LDA gives V_Ge^× (site 2 of 2) in Co2GeSi (space group R3, rhombohedral) (32-atom cell) (remark: doubtful: the moment doesn't fit the electron count, so bands are partly filled on this k-mesh) a total magnetic moment per cell of 3.836 μB and a largest local magnetic moment (spin contribution) of 0.411 μB.
HSE06 gives a Ga6P2As3Sb(010) slab (space group Cm, monoclinic) (17.9 Å film) an average nearest-neighbour interatomic distance of 2.405 Å, a height difference between the highest and lowest nuclei in the film of 16.68 Å and a shortest interatomic contact of 2.296 Å.
TM gives SrScCuSeTe2 (space group Cmcm, orthorhombic) a m_e* of 0.53 mₑ.
MACE-MPA-0 (machine-learned potential) predicts that Ca4Zn2Cd2AsP3 (space group Pm) has a bulk modulus of 48 GPa.
HSE06 predicts that a Fe4RhPd4(110) slab (space group I4/mmm, tetragonal) (11.2 Å film) has an electron work function of 4.23 eV.
BEEF-vdW predicts that the (10-10) surface of MgSn5 (space group P-62m) (9.8 Å film) (remark: doubtful: it includes the strain energy of another functional's geometry) has an E_surf of 0.38 J m⁻².
HSE06 predicts that Al_Zn (site 1 of 2) in Mg3Cd2Zn2O7 (space group Cm, monoclinic) (1 in 6) has a computed widest DOS gap near the Fermi level E_F of 2.360 eV and a computed energy of the lowest unoccupied state relative to the highest occupied state of 0.000 eV.
TM predicts that a LiAlSe2(110) slab (space group I-42d, tetragonal) (8.3 Å film) has an electron affinity χ of 3.27 eV.
rev-vdW-DF2 predicts that Nb substituting for Al in NiAs-type AlP (space group P63/mmc) (1 in 24) has a density of states N(E) averaged over approximately E_F ± 0.4 eV of 0.223 states/eV per atom.
LDA gives a (100)-cut slab of CrRh3 (about 8 Å thick) an electron work function of 4.98 eV.
HSEsol gives Co_Ni in Hf3PdNi2Al3 (space group P-62m, hexagonal) (25% Co) a density of states N(E) averaged over approximately E_F ± 0.4 eV of 0.296 states/eV per atom.
LDA predicts that Cl_S in SiSSe (space group P-1, triclinic) (1 in 12) has a total magnetic moment per cell of 1 μB and a largest local magnetic moment (spin contribution) of 0.474 μB.
r2SCAN+SOC predicts that Pt5Zn2Al (space group Pbam, orthorhombic) has a density of states N(E) averaged over approximately E_F ± 0.4 eV of 0.359 states/eV per atom.
GGA-PBEsol gives a Ba2ScO4(100) slab (space group I4/mmm, tetragonal) (4.1 Å film) an electron work function of 4.24 eV.
HSE06 predicts that the (010) surface of Cu2SiTe3 (space group Fdd2) (6.2 Å film) (remark: doubtful) has an electron work function of 5.21 eV.
GGA-PBEsol predicts that Ca2Pd3Pt3Al4 (space group Cmmm, orthorhombic) has an E_form of -0.95 eV/atom.
r²SCAN predicts that Mn_Ni in HfZrNi2Ge4 (space group P4mm, tetragonal) (1 in 8) has an a-axis lattice constant of 3.792 Å, a c-axis length of 8.891 Å, an average bond length at the dopant site (12 nearest neighbors) of 2.670 Å and a per-atom volume change ΔV/V_0 of 0.013 %.
r2SCAN+rVV10 gives the (11-20) surface of Co3Ni (space group R-3m) (4.9 Å film) a net magnetic moment μ of 1.61 μ_B/atom.
HSE06 predicts that Se substituting for Cl (3-fold site) in CsBeCl3 (space group C2/m) (1 in 18) has a computed widest DOS gap near the Fermi level E_F of 3.703 eV, a computed energy of the lowest unoccupied state relative to the highest occupied state of 2.214 eV, a total magnetic moment per cell of 1 μB and a largest local magnetic moment (spin contribution) of 0.543 μB.
HSE06 gives Ag_Cd (site 1 of 4) in Cd4Zn3Te7 (space group R3m, rhombohedral) (1 in 12) an energy of substitution of 1.53 eV.
r2SCAN+rVV10 gives a PtFeO2(11-20) slab (space group R-3m, rhombohedral) (8.3 Å film) an electron work function of 4.60 eV.
HSE06 predicts that Si substituting for P (site 4 of 8) in TlP5 (space group Pmc21) (1 in 20) has a computed widest DOS gap near the Fermi level E_F of 0.496 eV and a computed energy of the lowest unoccupied state relative to the highest occupied state of 0.000 eV.
r2SCAN+SOC gives Mo_Ti in TiV5Pd2 (space group P-4m2, tetragonal) (1 in 4) an energy of substitution of 0.73 eV.
PBEsol+D3(BJ) predicts that Mg_Sn in Au3SnSb2 (space group I4/mmm, tetragonal) (1 in 5) has a density of states N(E) averaged over approximately E_F ± 0.4 eV of 0.423 states/eV per atom.